PdNi(10-11) surface in R-3m; r2SCAN meta-GGA; surface energy: 1.92 J/m2
half-Heusler ScPdBi in F-43m, (100) surface; r2SCAN meta-GGA; surface energy: 1.09 J/m2